Computed values

Q: What does transition-state theory on HSE06-D3(BJ)//r2SCAN+rVV10 give for the reaction [C2F3O2]* + MoCl5 → Cl* + [C2F3O2]MoCl4 at a full inhibitor layer of CF3COOH (bound by CF3COOH + OH* → C2O2F3* + H2O; 3.4 per nm²) on a-SiO2 with an OH site density of 4.1 sites/nm² (1.45 nm² cell, gas at 10 Pa) (remark: not checked against measurements; one patch of a glass that a learned potential made; the slab has a lower form; with estimated vibrations)?
A: The log10 of the net rate per site in s⁻¹, ignoring competing reactions (250 °C) is -14.3, the log10 of the net rate per site in s⁻¹, ignoring competing reactions (400 °C) is -11.3 and the log10 of the net rate per site in s⁻¹, ignoring competing reactions (550 °C) is -9.3.

Task: estimate the transition-state theory on ωB97M-V//r2SCAN+rVV10 result for the reaction SiMe3(NMe2) → SiMe3* + NMe2* (opening one of the surface's Si-N bonds; SiMe3(NMe2) = (dimethylamino)trimethylsilane) on a-Si3N4 surface at coverages of 4.3 nm⁻² for F and 4.3 nm⁻² for NH (1.16 nm² cell, gas at 10 Pa) (remark: r2SCAN+rVV10 missed its lab check on sticking probabilities; its edge-sharing tetrahedra may be unusually reactive; one patch of a glass that a learned potential made; the product can fall back, so it assumes a further step that takes 1 s; the saddle covers only part of the step; the slab has a lower form; with estimated vibrations).
Answer: log10 of the net rate per site in s⁻¹, ignoring competing reactions (150 °C) -7.6, log10 of the net rate per site in s⁻¹, ignoring competing reactions (250 °C) -9.1, log10 of the net rate per site in s⁻¹, ignoring competing reactions (350 °C) -10.3 and log10 of the net rate per site in s⁻¹, ignoring competing reactions (450 °C) -11.1